Simulation summary

RhIrAl2 [Fm-3m]
functional: DFT (PBEsol)
density ρ: 10.94 g/cm^3
density of states at the Fermi level: 0.32 per eV per atom

Cs$_2$Ag$_3$Cl [P321], no spin
functional: vdW-DF3-opt2
density ρ: 4.90 g/cm^3
density of states at the Fermi level: 0.274 per eV per atom